Simulation summary

- hexagonal LaFe3Si2 (No. 191), ferromagnetic order: DFT-LDA magnetization M 0.52 μB per atom